compound & symmetry & case & theory & shear modulus [GPa] & Young's modulus (Y) [GPa] \\
\hline
monoclinic Mn$_{2}$Sn$_{3}$ & C2/m, #12 & - & r²SCAN & 17 & 47 \\
CrSiB & Cmcm & no spin & r²SCAN & 173 & 424 \\
hexagonal TiCrGe & P$\bar{6}$2m, #189 & no spin & GGA-PBE & 58 & 156 \\
tetragonal KNi$_{5}$AlAs$_{2}$ & P4/mmm, #123 & - & r²SCAN & 40 & 102 \\
tetragonal HfNb$_{3}$Re$_{4}$C$_{2}$ & P4mm, #99 & - & r²SCAN & 158 & 400 \\
tetragonal Bi$_{2}$O$_{2}$Te & I4/mmm, #139 & - & r²SCAN & 35 & 92 \\
cubic FeTiTe & F$\bar{4}$3m, #216 & - & r2SCAN+rVV10 & 85 & 217 \\
orthorhombic CaAu$_{7}$Si$_{2}$ & Cmmm, #65 & - & r²SCAN & 22 & 63 \\
HoV2B6 & P6/mmm & - & GGA-PBE & 221.9 & 507 \\
orthorhombic NaMnO$_{2}$ & - & - & r2SCAN+U & 70.6 & 173 \\
tetragonal Ni$_{5}$Al$_{3}$Si$_{2}$ & I4/m, #87 & - & GGA-PBE & 56.4 & 153 \\
trigonal TiV$_{2}$MoC$_{4}$ & P3m1, #156 & - & r²SCAN & 200 & 495 \\
orthorhombic TiCoP & Pnma, #62 & - & r²SCAN & 141.9 & 352 \\
Li2AgBi & F-43m & - & r²SCAN & 18 & 47 \\
tetragonal YMg$_{2}$Si$_{2}$ & P4/mmm, #123 & - & r²SCAN & 48 & 118 \\
GdMg3 & Pm-3m & - & r²SCAN & 25 & 62 \\